Computed values

compound & system & functional & remark & net Rh growth per cycle (200 °C) [atoms/nm²] & net Rh growth per cycle (300 °C) [atoms/nm²] & net Rh growth per cycle (400 °C) [atoms/nm²] \\
\hline
thermal ALD of Rh on Rh(111) from Rh(acac)(cod), then AlH3(N(CH3)3) & doses: 10 Pa for 2 s then 100 Pa for 10 s, with 5 s purges, acac: acetylacetonate, cod: 1,5-cyclooctadiene & a mean-field microkinetic model on RPBE//rev-vdW-DF2 (worse than guessing on published processes) & this model missed its lab check; the model has no sink for the precursor's carbon, so any that stays limits growth; the cycles deposit an excess of the co-reactant's metal, with solid RhAl favoured; the co-reactant alone keeps depositing its own metal & 0.00 & 0.00 & 0.00 \\